[PBEsol] Zr₄Ag₃Pd₅Sn₄ (No. 215): formation energy from the elements = -0.54 eV per atom